Computed values

When CoAu4 [#2] is calculated with PBEsol, the volume per atom is 15.9 Å³ per atom.